Crystal	Symmetry	Method	Perceptual lightness L*	a* coordinate in CIELAB color space	Yellowness (b*)	Metric chroma C*ab
GaRu2V	P4/mmm	r²SCAN	82	-1	-2	2
As2GaNi7Te2	I4/mmm	r²SCAN	84	0.00	5	5